Simulation summary

At the PBE0-D3(BJ)//ωB97X-D3(BJ) level, gaseous Mo(CO)4(NH3) (name: amminetetracarbonylmolybdenum) (remark: not checked against measurements) shows a vertical ionization energy of 7.64 eV, an adiabatic IP of 7.42 eV, a vertical EA of 0.96 eV, an adiabatic electron affinity of 1.14 eV and a VDE (anion) of 1.41 eV.
According to B2GP-PLYP-D3(BJ)//ωB97X-D3(BJ), gaseous TaF2Cl2 (name: dichlorodifluorotantalum) (remark: not checked against measurements) has a vertical ionization energy of 8.13 eV, an adiabatic IP of 7.30 eV, an adiabatic electron affinity of 1.96 eV and a VDE (anion) of 2.73 eV.
At the PBE0-D3(BJ)//ωB97X-D3(BJ) level, gaseous MoCl(OMe) (name: chloro(methoxo)molybdenum) (remark: not checked against measurements) shows a vertical ionization energy of 7.90 eV, an adiabatic IP of 7.41 eV, a vertical EA of 0.71 eV, an adiabatic electron affinity of 1.45 eV and a VDE (anion) of 2.01 eV.
At the B2GP-PLYP-D3(BJ)//ωB97X-D3(BJ) level, gaseous GeMeI (name: iodo(methyl)germanium) (remark: not checked against measurements) shows a vertical ionization energy of 8.62 eV, an adiabatic IP of 8.36 eV and an adiabatic electron affinity of 1.25 eV.
According to B2GP-PLYP-D3(BJ)//ωB97X-D3(BJ), gaseous RhCp(PMe3) (name: (cyclopentadienyl)(trimethylphosphine)rhodium) (remark: not checked against measurements; a ground state's spin is unsure) has a vertical ionization energy of 5.92 eV, an adiabatic IP of 5.55 eV, a vertical EA of 0.74 eV and an adiabatic electron affinity of 1.04 eV.
At the CCSD(T)//ωB97X-D3(BJ) level, gaseous AlCl(NH2)2 (name: diamidochloroaluminium) shows a vertical ionization energy of 9.89 eV.
According to CCSD(T)//ωB97X-D3(BJ), gaseous SbO(OH) (name: hydroxooxoantimony) (remark: not checked against measurements) has a vertical ionization energy of 10.24 eV, an adiabatic IP of 9.90 eV, a vertical EA of 1.01 eV, an adiabatic electron affinity of 1.27 eV and a VDE (anion) of 1.32 eV.
According to B2GP-PLYP-D3(BJ)//ωB97X-D3(BJ), gaseous Ni(EtCp)(OH) (name: (ethylcyclopentadienyl)(hydroxo)nickel) (remark: not checked against measurements) has a vertical ionization energy of 8.22 eV and an adiabatic IP of 7.94 eV.
At the PBE0-D3(BJ)//ωB97X-D3(BJ) level, gaseous BH3(SMe2) (name: (dimethyl sulfide)trihydridoboron) (remark: not checked against measurements) shows a vertical ionization energy of 9.91 eV and an adiabatic IP of 8.92 eV.
According to PBE0-D3(BJ)//ωB97X-D3(BJ), gaseous SeOCl (name: chlorooxoselenium) (remark: not checked against measurements) has a vertical ionization energy of 9.76 eV, an adiabatic IP of 9.63 eV and a vertical EA of 1.71 eV.
At the PBE0-D3(BJ)//ωB97X-D3(BJ) level, gaseous CoMe(CO)2 (name: dicarbonyl(methyl)cobalt) (remark: not checked against measurements) shows a vertical ionization energy of 8.27 eV, a vertical EA of 0.91 eV, an adiabatic electron affinity of 1.29 eV and a VDE (anion) of 1.50 eV.
According to PBE0-D3(BJ)//ωB97X-D3(BJ), gaseous SiCl(OH) (name: chloro(hydroxo)silicon) (remark: not checked against measurements) has a vertical ionization energy of 9.97 eV, an adiabatic IP of 9.27 eV, a vertical EA of 0.28 eV, an adiabatic electron affinity of 0.54 eV and a VDE (anion) of 0.81 eV.
At the B2GP-PLYP-D3(BJ)//ωB97X-D3(BJ) level, gaseous AlCl2(OPh) (name: dichloro(phenoxo)aluminium) (remark: not checked against measurements) shows a vertical ionization energy of 8.72 eV, an adiabatic IP of 8.37 eV, an adiabatic electron affinity of 1.24 eV and a VDE (anion) of 2.73 eV.
According to CCSD(T)//ωB97X-D3(BJ), gaseous Mo(C4H6) (name: (butadiene)molybdenum) (remark: not checked against measurements; a ground state's spin is unsure) has a vertical ionization energy of 6.07 eV, an adiabatic IP of 5.79 eV, a vertical EA of 0.69 eV, an adiabatic electron affinity of 0.70 eV and a VDE (anion) of 0.80 eV.
At the r²SCAN-D4//ωB97X-D3(BJ) level, gaseous GeCl(NMe2)2 (name: chlorobis(dimethylamido)germanium) (remark: not checked against measurements) shows a vertical ionization energy of 7.43 eV, an adiabatic IP of 6.57 eV, a vertical EA of 1.45 eV, an adiabatic electron affinity of 2.29 eV and a VDE (anion) of 2.55 eV.
At the B2GP-PLYP-D3(BJ)//ωB97X-D3(BJ) level, gaseous Mg(OMe) (name: methoxomagnesium) (remark: not checked against measurements) shows a vertical ionization energy of 7.46 eV, an adiabatic IP of 7.38 eV, a vertical EA of 1.00 eV, an adiabatic electron affinity of 1.10 eV and a VDE (anion) of 1.14 eV.